Simulation summary

When CsZnVO$_{4}$·H$_{2}$O (space group No. 1) is calculated with r²SCAN, the net moment is 0.0 μB per atom.
When Co24 Ta5 (space group No. 217) is calculated with r²SCAN, the net moment is 1.3 μB per atom.
We ran GGA-PBEsol on Ga1 N2 Nb1 (space group No. 194) and found that its net moment is 0.0 μB per atom.
We ran r²SCAN+rVV10 on Ba1 Hf4 O12 Pd3 (space group No. 204) and found that its net moment is 0.0 μB per atom.
We ran r²SCAN on bcc hafnium metal and found that its net moment is 0.0 μB per atom.
When Be4 S3 Se1 (space group No. 215) is calculated with r²SCAN+rVV10, the net moment is 0.0 μB per atom.
When ZnTaNbO6 (space group P1) is calculated with r²SCAN, the net moment is 0.0 μB per atom.
When Al1 B1 Y3 (space group No. 221) is calculated with r²SCAN, the net moment is 0.0 μB per atom.
We ran r²SCAN on O38 Ti1 W18 (space group No. 143) and found that its net moment is 0.0 μB per atom.
When F6 Lu1 Nd1 (space group No. 150) is calculated with r²SCAN (remark: 4f moments left out), the net moment is 0.0 μB per atom.
When Nb1 W7 (space group No. 123) is calculated with r²SCAN, the net moment is 0.0 μB per atom.
We ran HSE on Bi3 K8 O24 Ta5 (space group No. 221) and found that its net moment is 0.0 μB per atom.
When N1 Ni1 Ti3 (space group No. 63) is calculated with r²SCAN, the net moment is 0.0 μB per atom.
We ran r²SCAN on Ba1 Ge1 Hg1 Sr1 (space group No. 129) and found that its net moment is 0.0 μB per atom.
We ran HSE on As2 Ca2 Cd1 (space group No. 62) and found that its net moment is 0.0 μB per atom.
We ran r²SCAN on Ir1 Ru3 Sb9 Te3 (space group No. 146) and found that its net moment is 0.0 μB per atom.
We ran r²SCAN+U on Cu3 K5 O4 (space group No. 2) and found that its net moment is 0.0 μB per atom.
We ran r²SCAN+rVV10 on Cs1 Hg1 In1 Se3 (space group No. 15) and found that its net moment is 0.0 μB per atom.
We ran r²SCAN on Cs1 Ga1 Te3 Zn1 (space group No. 15) and found that its net moment is 0.0 μB per atom.
When IrTe$_{2}$ (iridium ditelluride) (space group No. 10) is calculated with LDA, the net moment is 0.0 μB per atom.
When Ga1 In1 P2 (space group No. 31) is calculated with HSE, the net moment is 0.0 μB per atom.
We ran r²SCAN on Gd3 Nb1 O7 (space group No. 40) (remark: the magnetic order is undecided) and found that its net moment is 0.0 μB per atom.
We ran r²SCAN on Be1 Nd2 O5 Ra1 (space group No. 140) (remark: 4f moments left out) and found that its net moment is 0.0 μB per atom.
When Cd1 Hg2 S4 Zn1 (space group No. 121) is calculated with r²SCAN+rVV10, the net moment is 0.0 μB per atom.
When As3 Cd2 Ge2 P1 (space group No. 5) is calculated with r²SCAN+rVV10, the net moment is 0.0 μB per atom.
When Cs2 O2 Zn1 (space group No. 72) is calculated with HSEsol, the net moment is 0.0 μB per atom.
We ran r²SCAN on Mg2Rh3Al5 (space group R-3m) and found that its net moment is 0.0 μB per atom.
We ran r²SCAN on Cs6 Ga1 Sb4 Tl1 (space group No. 11) and found that its net moment is 0.0 μB per atom.
We ran r²SCAN on Ca$_{2}$SnO$_{4}$ (dicalcium stannate) (space group No. 61) and found that its net moment is 0.0 μB per atom.
We ran r²SCAN+rVV10 on LiMg6Ga2AlTe9 (space group P2/c) and found that its net moment is 0.0 μB per atom.
When As2 Ba1 Ge1 O6 (space group No. 164) is calculated with HSE, the net moment is 0.0 μB per atom.
When Ge4 K10 S17 Zn4 (space group No. 119) is calculated with HSE, the net moment is 0.0 μB per atom.